* Ta4Mo3 (C2/m): DFT-r2SCAN width of the hyperbolic region 0.00 eV, average imaginary part of the interband relative permittivity (800–2500 nm) 37
* NiPd2Al3 (P4/mmm): DFT-r2SCAN width of the hyperbolic region 0.00 eV, average imaginary part of the interband relative permittivity (800–2500 nm) 6.0
* Nb5VRh2 (P-4m2): DFT-r2SCAN width of the hyperbolic region 0.00 eV, average imaginary part of the interband relative permittivity (800–2500 nm) 70
* SrZn2 (Imma): DFT-r2SCAN width of the hyperbolic region 0.00 eV, average imaginary part of the interband relative permittivity (800–2500 nm) 38
* Ge3AsTe4 (Imm2): r²SCAN+rVV10 width of the hyperbolic region 0.00 eV, average imaginary part of the interband relative permittivity (800–2500 nm) 84
* SrCu6P2 (P4/mmm): DFT-r2SCAN width of the hyperbolic region 0.00 eV, average imaginary part of the interband relative permittivity (800–2500 nm) 15
* Rh5AgIn4 (P4/mmm): DFT-r2SCAN width of the hyperbolic region 0.00 eV, average imaginary part of the interband relative permittivity (800–2500 nm) 30
* AgSn2GeTe4 (P2/m): r²SCAN+rVV10 width of the hyperbolic region 0.00 eV, average imaginary part of the interband relative permittivity (800–2500 nm) 44
* Sr4Ga3Al (Pmm2): DFT-r2SCAN width of the hyperbolic region 0.00 eV, average imaginary part of the interband relative permittivity (800–2500 nm) 18
* Y4Mg3Ir (P4/mmm): DFT-r2SCAN width of the hyperbolic region 0.00 eV, average imaginary part of the interband relative permittivity (800–2500 nm) 28
* CaNi4In2 (I4/mcm): DFT-r2SCAN width of the hyperbolic region 0.00 eV, average imaginary part of the interband relative permittivity (800–2500 nm) 38
* BaCo6As4 (I4/mmm): DFT-r2SCAN width of the hyperbolic region 0.00 eV, average imaginary part of the interband relative permittivity (800–2500 nm) 34
* Sc2CoIr3Si4 (P-4m2): DFT-r2SCAN width of the hyperbolic region 0.00 eV, average imaginary part of the interband relative permittivity (800–2500 nm) 40
* La2PdCu6Al3 (P2/m): DFT-r2SCAN width of the hyperbolic region 0.00 eV, average imaginary part of the interband relative permittivity (800–2500 nm) 43
* La2Ag3Zn (Pmm2): DFT-r2SCAN width of the hyperbolic region 0.00 eV, average imaginary part of the interband relative permittivity (800–2500 nm) 45
* La5Ni2Al3 (Cmcm): DFT-r2SCAN width of the hyperbolic region 0.00 eV, average imaginary part of the interband relative permittivity (800–2500 nm) 43
* CaLaPt2As2 (P-3m1): DFT-r2SCAN width of the hyperbolic region 0.30 eV, average imaginary part of the interband relative permittivity (800–2500 nm) 21
* BaPtCuAl (R3m): DFT-r2SCAN width of the hyperbolic region 0.00 eV, average imaginary part of the interband relative permittivity (800–2500 nm) 20
* SrPd3AgIn (P-6m2): DFT-r2SCAN width of the hyperbolic region 0.00 eV, average imaginary part of the interband relative permittivity (800–2500 nm) 22
* Sr2IrPt3Ge4 (P-4m2): DFT-r2SCAN width of the hyperbolic region 0.06 eV, average imaginary part of the interband relative permittivity (800–2500 nm) 38
* Ca4RhZn (C2/c): DFT-r2SCAN width of the hyperbolic region 0.00 eV, average imaginary part of the interband relative permittivity (800–2500 nm) 38
* PtCuAu6 (P4/mmm): DFT-r2SCAN width of the hyperbolic region 0.00 eV, average imaginary part of the interband relative permittivity (800–2500 nm) 27
* Ba2Ni3Ga5 (Ibam): DFT-r2SCAN width of the hyperbolic region 0.00 eV, average imaginary part of the interband relative permittivity (800–2500 nm) 38
* Mg4Au5Sb (P4/mmm): DFT-r2SCAN width of the hyperbolic region 0.00 eV, average imaginary part of the interband relative permittivity (800–2500 nm) 70
* Ca3IrGa3 (C2/m): DFT-r2SCAN width of the hyperbolic region 0.00 eV, average imaginary part of the interband relative permittivity (800–2500 nm) 26
* CaIr2In5 (Immm): DFT-r2SCAN width of the hyperbolic region 0.00 eV, average imaginary part of the interband relative permittivity (800–2500 nm) 36
* La2Pd3Ge (Fmmm): DFT-r2SCAN width of the hyperbolic region 0.00 eV, average imaginary part of the interband relative permittivity (800–2500 nm) 37
* SrNiPdGa2 (I-4m2): DFT-r2SCAN width of the hyperbolic region 0.00 eV, average imaginary part of the interband relative permittivity (800–2500 nm) 22
* Ca2NiGa2 (C2/m): DFT-r2SCAN width of the hyperbolic region 0.00 eV, average imaginary part of the interband relative permittivity (800–2500 nm) 32
* Mg5PdSn (P4/mmm): DFT-r2SCAN width of the hyperbolic region 0.00 eV, average imaginary part of the interband relative permittivity (800–2500 nm) 30
* MgPt3Si (Cm): DFT-r2SCAN width of the hyperbolic region 0.00 eV, average imaginary part of the interband relative permittivity (800–2500 nm) 43
* La2NiIrGa (P4/nmm): DFT-r2SCAN width of the hyperbolic region 0.00 eV, average imaginary part of the interband relative permittivity (800–2500 nm) 27